Calculated properties

Formula & Space group & System & Theory & Result \\
\hline
U2RhC2 & I4/mmm & Si substituting for C, 1 in 10 & MACE-MPA-0 (machine-learned potential) & substitution energy 1.75 eV \\
Hf2Se3 & Cc & - & GGA-PBEsol & density of states within about 0.4 eV of the Fermi level 0.414 states/eV per atom \\
TiMo2Se2Te4 & P3m1 & Br substituting for Te (site 2 of 4), 1 in 16 & SCAN+rVV10 & net spin moment of the cell 1 μB; largest spin moment on one atom 0.190 μB \\
(101)-oriented tetragonal intermetallic Nb₈Ru surface & I4/mmm & 9.2 Å film & r²SCAN & density of states within about 0.2 eV of the Fermi level 0.966 states/eV per atom \\
orthorhombic In₂SnTeO₈ & Cmmm & - & GGA-PBEsol & computed band gap 0.56 eV \\
Y₃PtZn₃Si₂ (yttrium platinum zinc silicide) & - & film, in (10-10) orientation,, about 12 Å thick (on the ordered crystal's own axes), with La for the outermost Y & GGA-PBEsol & density of states within about 0.2 eV of the Fermi level 0.523 states/eV per atom \\
RbK2PtO4 & I-4m2 & (100) surface, 15.8 Å film & GGA-PBEsol & surface energy 0.53 J/m² \\
orthorhombic RbNa₂H₃ (rubidium sodium hydride) & Immm & (010)-oriented surface, 9.5 Å film & r²SCAN & surface energy 0.24 J/m² \\